Calculated properties

When the 11 O atoms (those within 4 Å of the defect) at interstitial H (charge -1; as H on metal; nearest metals Zn at 1.6 Å, In at 2.1 Å, Zn at 2.1 Å, Ga at 3.0 Å and In at 3.2 Å) in underdense amorphous InGaZnO4 of density 4.75 g/cm³ is calculated with r²SCAN (remark: not checked against measurements; a learned potential made the glass; usually not the lowest form at this charge; without the cell's charged background, about 0.2 eV higher per unit of positive charge), the site-averaged initial-state O 1s CLBE shift relative to the same sites without the defect is -0.19 eV.